First-principles data

formula, case, theory, remark, ¹¹⁵In quadrupole coupling C_Q (eQV_zz/h) [MHz]
a-InGaZnO4, "In atom (bonded to 5 O; 3.03 Å from the defect) at an O vacancy holding one H (charge -1; as H on metal; the missing O was bonded to 2 In and 1 Ga; nearest metals Ga at 2.1 Å, Ga at 2.3 Å, In at 2.6 Å, In at 2.8 Å and In at 3.5 Å)", HSE06 on r²SCAN geometries, "such values missed their lab check, which had only other elements; a learned potential made the glass; it may ionize in a larger cell; metals trap two of the electrons, and in HSE06 such forms are almost never as stable as charge +1", 107